First-principles data

CaPdP2O7 [Imma], C on O's site, site 16j at 0.22 0.14 0.44
functional: r²SCAN with HSE06 band edges
remark: further charges may be stable
E(0/-1) - E_VBM: 1.57 eV
E_CBM - E(0/-1): 0.81 eV

monoclinic Ba2CaAl2P4 [#12], C_{P} center, lattice site 4i, frac. coords [0.21, 0, 0.17]
functional: DD-RSH-CAM
E(0/-1) - E_VBM: 0.04 eV
E_CBM - E(0/-1): 1.08 eV